First-principles data

[r2SCAN] alpha-quartz SiO₂ (space group P3₂21), V_O-P_Si pair, total magnetic moment 1 μB for q = +2 and 0 μB for q = +1, metastable configuration at q = +1: total mass-weighted distortion ΔQ (+2/+1) = 2.35 amu^½ Å, maximum atomic displacement between charge states +2 and +1 = 0.32 Å
[harmonic transition-state theory on RPBE//rev-vdW-DF2] reaction Ru(acac)* + O* → Ru* + CH3C(O)2CHC(CH3)O* on Ru(10-11), acac: acetylacetonate (remark: the saddle is only one stage's, and another may be higher; the barrier may be too low, as DFT didn't follow the whole path; DFT didn't follow the whole path; the saddle is mainly another motion than the bond's breaking): base-10 logarithm of the per-site reverse rate constant in s⁻¹ at 300 °C and unit coverages = 3.7